Computed values

Task: estimate the optB88-vdW//rev-vdW-DF2 result for the reaction Rh(EtCp)(chd)* → Rh(cyclo[C(CHCH3)CHCHCHCH])(chd)* + H* on Rh(111) precovered with 7.6 O per nm² (1.57 nm² cell, chd: 1,3-cyclohexadiene) (remark: the same calculation in rev-vdW-DF2 missed its lab check on clean surfaces' barriers; the layer has a lower arrangement that the search missed; the barrier may be too high, as the path starts above the reactants' lowest state; counts from the reactant's rearranged layer; the top may be too high, as its layer is in a higher form than the reactant's; the search may have missed a lower arrangement of the layer; any barrier to entering the layer is left out).
Answer: energy of the transition state relative to the gas-phase reactant -0.53 eV

Q: What does rev-vdW-DF2 give for *SiH(CH3)3 → *Si(CH3)3 + *H on Ru(0001) predosed with chlorine to 5.9 atoms nm⁻² (supercell area of 1.02 nm²) (remark: this method missed its lab check on clean surfaces' barriers; any barrier to entering the layer is left out)?
A: The energy of the transition state relative to the gas-phase reactant is -0.46 eV.

Task: estimate the r²SCAN+rVV10//rev-vdW-DF2 result for HCHO(ads) → HCO(ads) + H(ads) on Ir(111) at a CH2CHCH2 precoverage of 2.9 nm⁻² (supercell area of 1.03 nm²) (remark: the same calculation in rev-vdW-DF2 missed its lab check on clean surfaces' barriers; any barrier to entering the layer is left out; the saddle is mainly another motion than the bond's breaking).
Answer: energy of the transition state relative to the gas-phase reactant -1.21 eV

Task: estimate the r²SCAN+rVV10//rev-vdW-DF2 result for cleavage of SiH2Cl2* into SiHCl2* + H* on a CoSi2(111) slab terminated by Si and pre-covered by 3.4 acac per nm² (1.49 nm² cell, acac: acetylacetonate) (remark: the same calculation in rev-vdW-DF2 missed its lab check on clean surfaces' barriers; the layer has a lower arrangement that the search missed; the surface itself rearranges; counts from the reactant's rearranged layer; the top may be too high, as its layer is in a higher form than the reactant's).
Answer: energy of the transition state relative to the gas-phase reactant 1.84 eV

Q: What does r²SCAN+rVV10//rev-vdW-DF2 give for the reaction MoO2(acac)2* → MoO2(CH3C(O)CC(CH3)O)(acac)* + H* on Mo(110) precovered with 4.6 H per nm² (1.75 nm² cell, acac: acetylacetonate) (remark: the same calculation in rev-vdW-DF2 missed its lab check on clean surfaces' barriers)?
A: The energy of the transition state relative to the gas-phase reactant is -5.86 eV and the energy of the transition state less that on the clean surface, both relative to the gas is 0.12 eV.

Q: What does RPBE//rev-vdW-DF2 give for the splitting of surface-bound SiH3N(CH3)2 into adsorbed SiH2N(CH3)2 and one hydrogen adatom on the silicon-terminated (112) face of tetragonal MoSi2 precovered with 6.5 bromine atoms per square nanometer (supercell area of 1.24 nm²) (remark: the layer has a lower arrangement that the search missed; the surface itself rearranges)?
A: The energy of the transition state relative to the gas-phase reactant is 1.96 eV and the energy of the transition state less that on the clean surface, both relative to the gas is 1.74 eV.

Task: estimate the RPBE//rev-vdW-DF2 result for the reaction AlCl3* → AlCl2* + Cl* on Al-terminated Al3Ta(110) precovered with 15.1 F per nm² (1.4 nm² cell) (remark: the surface itself rearranges; counts from the reactant's rearranged layer; the search may have missed a lower arrangement of the layer; may include a further rebuilding of the surface; any barrier to entering the layer is left out).
Answer: energy of the transition state relative to the gas-phase reactant -0.40 eV

Task: estimate the RPBE//rev-vdW-DF2 result for the reaction Ni(iPr-amd)2* → Ni(CH3CH(CH3)NC(CH2)NCH(CH3)CH3)(iPr-amd)* + H* on Ni/Si-terminated NiSi(111) precovered with 3.9 CH3 per nm² (1.54 nm² cell, iPr-amd: N,N'-diisopropylacetamidinate) (remark: the surface itself rearranges; the layer rearranges into a higher form than its reference, and a lower one may exist).
Answer: energy of the transition state relative to the gas-phase reactant 5.07 eV

Q: What does RPBE//rev-vdW-DF2 give for the reaction Al(N(CH3)2)2(Cp)* → Al(N(CH3)2)(Cp)* + N(CH3)2* on Al/Cu-terminated θ-CuAl2(101)?
A: The energy of the transition state relative to the gas-phase reactant is -0.15 eV.

Task: estimate the r²SCAN+rVV10//rev-vdW-DF2 result for the reaction AlH3(N(CH3)3)* → AlH2(N(CH3)3)* + H* on Al/Ni-terminated NiAl(110) precovered with 2.4 dmap per nm² (1.64 nm² cell, dmap: 1-dimethylamino-2-propoxide) (remark: the same calculation in rev-vdW-DF2 missed its lab check on clean surfaces' barriers; the layer has a lower arrangement that the search missed; any barrier to entering the layer is left out).
Answer: energy of the transition state relative to the gas-phase reactant -1.97 eV

Q: What does rev-vdW-DF2 give for SiH3Cl* → SiH2Cl* + H* over Si-terminated NiSi2(111) in the presence of 5.2 CH2CHCH2 per nm² (supercell area of 1.15 nm²) (remark: this method missed its lab check on clean surfaces' barriers; the layer has a lower arrangement that the search missed; the surface itself rearranges; the layer rearranges into a higher form than its reference, and a lower one may exist; the search may have missed a lower arrangement of the layer)?
A: The energy of the transition state relative to the gas-phase reactant is 1.09 eV and the energy of the transition state less that on the clean surface, both relative to the gas is 0.86 eV.

Task: estimate the r²SCAN+rVV10//rev-vdW-DF2 result for the reaction SiHCl3* → SiCl3* + H* on Co/Si-terminated CoSi(100) precovered with 3.4 CO per nm² (1.17 nm² cell) (remark: the same calculation in rev-vdW-DF2 missed its lab check on clean surfaces' barriers; an earlier saddle may be higher; the slab's lower magnetic state isn't used).
Answer: energy of the transition state relative to the gas-phase reactant -1.15 eV